crystal, symmetry, theory, remark, result
Rh4Zn3Sn, R-3m, DFT (r2SCAN), -, permittivity at 633 nm (ε1) 1.2; permittivity at 633 nm (ε2) 19
C6H6N6O3, P21/m, r²SCAN+rVV10, -, electron mass (along b) 11 m_e; electron mass (along c) 23 m_e
Ti3Ge, Cmcm, DFT (r2SCAN), "metallic, and in good metals electrons carry most of the heat", electronic thermal conductivity by Wiedemann Franz at 300 K 13 W/(m K); bulk over shear modulus 2.18; longitudinal sound speed 6.07 km/s; transverse sound speed 3.23 km/s; mean sound speed 3.61 km/s; Debye temperature 427 K; minimum lattice thermal conductivity 1.1 W/(m K)
CaCuMgF6, C2/c, r²SCAN+U, -, magnetisation 0.10 T